Formula & Symmetry & Theory & Result \\
\hline
Ho₂TbNa₃S₆ & C2/m & r2SCAN & electron density-of-states effective mass 1.4 m_0; effective conduction band density of states (300 K) 4.1e+19 per cm³; energy separation between the two lowest conduction bands 0.42 eV; hole effective mass 1.0 m_0; hole DOS effective mass 2.0 m_0; effective density of states for holes at T = 300 K 7.1e+19 per cm³ \\
Fr₃Sb & Fm3̄m & r2SCAN+rVV10 & electron density-of-states effective mass 0.12 m_0; effective conduction band density of states (300 K) 1e+18 per cm³; energy separation between the two lowest conduction bands 0.68 eV; hole effective mass 0.89 m_0; hole DOS effective mass 2.9 m_0; effective density of states for holes at T = 300 K 1.2e+20 per cm³ \\
Sn₄GeS₆ & Cc & r2SCAN+rVV10 & electron density-of-states effective mass 1.4 m_0; effective conduction band density of states (300 K) 4.1e+19 per cm³; energy separation between the two lowest conduction bands 0.00 eV; hole effective mass 1.8 m_0; hole DOS effective mass 4.2 m_0; effective density of states for holes at T = 300 K 2.1e+20 per cm³ \\
PuY₂Li₃S₆ & C2/m & r2SCAN & electron density-of-states effective mass 11 m_0; effective conduction band density of states (300 K) 9.8e+20 per cm³; energy of the next same-spin conduction band above the lowest conduction band 0.00 eV; ΔE from CBM to opposite-spin CBM 0.41 eV; hole effective mass 44 m_0; hole DOS effective mass 12 m_0 \\
CH₄N₃Rb & Pnma & r2SCAN+rVV10 & electron density-of-states effective mass 3.2 m_0; effective conduction band density of states (300 K) 1.4e+20 per cm³; energy separation between the two lowest conduction bands 0.00 eV; hole effective mass 2.4 m_0; hole DOS effective mass 2.8 m_0; effective density of states for holes at T = 300 K 1.2e+20 per cm³ \\
VMgCs₂F₆ & Fm3̄m & r2SCAN+U & electron density-of-states effective mass 3.3 m_0; effective conduction band density of states (300 K) 1.5e+20 per cm³; energy of the next same-spin conduction band above the lowest conduction band 0.27 eV; ΔE from CBM to opposite-spin CBM 0.78 eV; hole effective mass 21 m_0; hole DOS effective mass 27 m_0 \\
CrSnS₂O₈ & C2/m & r2SCAN+U & electron density-of-states effective mass 5.2 m_0; effective conduction band density of states (300 K) 3e+20 per cm³; energy of the next same-spin conduction band above the lowest conduction band 0.35 eV; hole effective mass 13 m_0; hole DOS effective mass 9.1 m_0; effective density of states for holes at T = 300 K 6.9e+20 per cm³ \\
Co2Mn3S8 & C2/m & r2SCAN & electron density-of-states effective mass 1.4 m_0; effective conduction band density of states (300 K) 4.2e+19 per cm³; energy of the next same-spin conduction band above the lowest conduction band 0.10 eV; hole effective mass 2.0 m_0; hole DOS effective mass 5.1 m_0; effective density of states for holes at T = 300 K 2.9e+20 per cm³ \\